First-principles data

According to rSCAN, CS2 (space group P42/mnm) (at 2 GPa) has a calculated bandgap of 2.7 eV.
According to HSE06 hybrid DFT, Ti2IrPtNi2Tl2 (space group P-4m2) has a calculated bandgap of 0.0 eV.
According to DFT (PBEsol), La2RhIn4Pb2 (space group I4/mmm) (on the lattice of La2RhIn4Ge2) has a calculated bandgap of 0.0 eV.
At the rev-vdW-DF2 level, HfTiVSe6 (space group Cm) shows a calculated bandgap of 0.0 eV.
At the optB88-vdW level, Pd8Pb2Bi (space group C2/m) shows a calculated bandgap of 0.0 eV.
According to r2SCAN+D3(BJ), SiF4 (space group C2/c) (on the lattice of GeF4) has a calculated bandgap of 8.9 eV.
According to HISS, TaCu2Al5 (space group I4/mmm) has a calculated bandgap of 0.0 eV.
According to AM05, SrPdTl (space group P-62m) has a calculated bandgap of 0.0 eV.
At the RS-DDH level, CaBiSbB2O7 (space group R3) shows a calculated bandgap of 4.2 eV.
According to DFT (PBEsol), IrNiSi4 (space group R-3m) (-0.8% uniaxial strain along [0001]) has a calculated bandgap of 0.0 eV.
At the evGW0@r2SCAN level, ordered CsHgBrI1.5Cl0.5 (space group Pm) (-1.6% uniaxial strain along [001]) shows a calculated bandgap of 4.2 eV.
According to HSE06 hybrid DFT, HfMnCoSn (space group F-43m) has a calculated bandgap of 0.9 eV.
According to r2SCAN meta-GGA, MgAl10O16 (space group R3m) (+0.8% uniaxial strain along [1-100]) has a calculated bandgap of 5.5 eV.
According to BLYP, Pt2Al3 (space group P-3m1) (-2% uniaxial strain along [11-20]) has a calculated bandgap of 0.0 eV.
At the HSE06 hybrid DFT level, SrCF (space group C2/m) (-4.5% biaxial strain in the (001) plane) shows a calculated bandgap of 5.2 eV.
According to HISS, Hf3PN (space group Cmcm) has a calculated bandgap of 0.0 eV.
According to r2SCAN meta-GGA, NaMnPO5 (space group P-1) (remark: doubtful) has a calculated bandgap of 1.2 eV.
At the r2SCAN+rVV10 level, TiSn2PtS8 (space group Cm) (at 4 GPa) shows a calculated bandgap of 0.0 eV.
At the r2SCAN+D3(BJ) level, Te3Se4 (space group C2/m) (at 6 GPa) shows a calculated bandgap of 0.0 eV.
According to LC-ωPBE, YLuGe2O7 (space group C2) has a calculated bandgap of 11.3 eV.
At the GW (G0W0 from r2SCAN) level, gahnite (ZnAl2O4) (+4.5% shear strain between [001] and [110]) shows a calculated bandgap of 6.7 eV.
At the DFT (PBEsol) level, La2PdAuAg4 (space group P1) (P1 order with 67% unlike pairs) shows a calculated bandgap of 0.0 eV.
At the revTPSS level, Si7Ge2Sn5 (space group R3m) (at 2 GPa) shows a calculated bandgap of 0.0 eV.
At the HSE06 hybrid DFT level, Cu3AgZn2Si2Te8 (space group C2) (+1% biaxial strain in the (010) plane) shows a calculated bandgap of 1.0 eV.
According to HSE06 hybrid DFT, LaYbSe2S (space group Cmc21) (+2.25% uniaxial strain along [010]) (remark: doubtful: two programs disagree under PBEsol; 4f levels left out) has a calculated bandgap of 1.3 eV.
According to HSE12s, ordered Mg0.5Zn0.5Na2SiSe4 (space group Amm2) has a calculated bandgap of 2.2 eV.
At the HSE06 hybrid DFT level, LaSeBr (space group Pnma) (on the lattice of LaSeCl) shows a calculated bandgap of 1.8 eV.
According to vdW-DF3-opt2, ZnSeO4 (space group I41/a) has a calculated bandgap of 2.3 eV.
At the r2SCAN meta-GGA level, Nb3VO10 (space group P1) (-0.8% biaxial strain in the (001) plane) shows a calculated bandgap of 2.3 eV.
At the MS0 level, TiSn3S7Te (space group P3m1) (-1.2% uniaxial strain along [11-20]) shows a calculated bandgap of 0.0 eV.
According to r2SCAN meta-GGA, SrPbSi (space group Pnma) has a calculated bandgap of 0.0 eV.
At the DFT-LDA level, Ga6NP5 (space group P3m1) (-1% biaxial strain in the (0001) plane) shows a calculated bandgap of 0.0 eV.